Q: What does rev-vdW-DF2 give for CH$_{4}$ on Al/Ir-terminated IrAl(110) with 7.8 preadsorbed CH$_{3}$ per nm² (lateral cell area: 1.02 nm²) (remark: this method missed its lab check on clean surfaces)?
A: The adsorption energy E$_{ads}$ (negative = bound) is -0.12 eV and the adsorption energy relative to that on the clean surface (positive = destabilized) is 0.01 eV.

Task: estimate the r2SCAN+rVV10 result for the etch step CF3I(g) → CF3 (near the surface, with no covalent bond to it) + I (on 2 Ni) (CF3I breaking its C-I bond) on clean NiO(100) (A = 1.38 nm² per surface cell) (remark: not checked against measurements; a structure isn't fully relaxed; no Hubbard U).
Answer: activation energy E$_{a}$, referenced to the adsorbed state 1.06 eV, E$_{TS}$ relative to the separated reactants 0.39 eV and overall barrier (largest rise from any state to a later one) 1.06 eV

Task: estimate the PBE0-D3(BJ)/SMD//B3LYP-D4 result for F⁻-induced Ge–N scission under aqueous conditions in the GeF$_{3}$-NH$_{2}$ cluster model of an oxidized germanium nitride surface (extra explicit waters: 3, etchant: 1 M, mechanism: associative) (remark: this method missed its lab check; no saddle was found, so a constrained structure stands in for it).
Answer: G$_{rel}$ of the 1st TS (forming Ge–O bond, 25 °C, zero at separated reactants) 28.6 kJ/mol

Q: What does one-shot HSE06 on r2SCAN+rVV10 orbitals and geometries give for an unsupported 6-cation-layer HfO$_{2}$ ($\bar{1}$11) slab cleaved from the monoclinic P21/c phase (with 2 H2O taken up on each face, doped with 1 Al for Hf and 1 interstitial H per 44 Å² cell, dopants in the middle layers) (remark: not checked against measurements)?
A: The Al solution energy with α-Al2O3 and H$_{2}$O as reactants and monoclinic HfO$_{2}$ as product is 1.207 eV per Al.

Task: estimate the PBEsol on HSE06 geometries result for a fluorine atom occupying an oxygen lattice site adjacent to a nitrogen atom occupying an oxygen lattice site in orthorhombic hafnium oxide (HfO$_{2}$) (No. 29) (charge +1, spin 1/2, on the O site with 3 Hf at a mean 2.10 Å and the O site with 3 Hf at a mean 2.10 Å, about C1 symmetry, nucleus: O with 3 Hf at 2.03 to 2.15 Å, 2.81 Å from the atom with the most spin) (remark: the electron may be partly the host's own).
Answer: ¹⁷O isotropic hyperfine coupling constant -8.33 MHz, ¹⁷O anisotropic hfi parameter (A∥ − a)/2 -4.58 MHz, ¹⁷O quadrupole coupling constant 1.70 MHz and atomic spin population (Voronoi partitioning) 0.028 electrons

Task: estimate the DD-PBE0 on r2SCAN geometries result for a single Zr atom inserted into an amorphous SiN:H network with 20 at.% H (+1 charge state, Fermi level at the middle of the gap, averaged over supercells using the most stable site in each) (remark: not checked against measurements; the glass is a bond-switching model; the guest binds to a flaw of the glass in some cells).
Answer: solution energy relative to an isolated Zr atom -5.73 eV

Task: estimate the r2SCAN-D4/SMD//B3LYP-D4 result for the Si-Si bond scission of the silicon model cluster Si(OH)$_{3}$-Si(OH)$_{3}$ by F⁻ in water (extra explicit waters: 3, etchant: 1 M, mechanism: associative) (remark: this method missed its lab check; in ωB97M-V/SMD it lies below a neighboring minimum, so is no barrier from that side).
Answer: ΔG(TS3, H transfer) vs. separated reactants at 25 °C 22.3 kJ/mol

Task: estimate the r2SCAN result for an O atom (bonded to 2 Ga and 2 Zn; 2.98 Å from the defect) at interstitial H (charge -1; as H on metal; nearest metals Zn at 1.6 Å, Zn at 1.7 Å, Ga at 3.2 Å, Ga at 3.2 Å and Ga at 3.5 Å) in amorphous gallium zinc oxide with an atomic Ga:Zn ratio of 1:1 (remark: not checked against measurements; a learned potential made the glass; usually not the lowest form at this charge; includes a lasting rearrangement of the glass; without the cell's charged background, about 0.2 eV higher per unit of positive charge; with the core hole its sign may differ).
Answer: initial-state ΔBE(O 1s) vs. the O mean in the defect-free film 0.17 eV and ΔE$_{B}$(O 1s, initial state) with respect to the same site in the defect-free cell 0.01 eV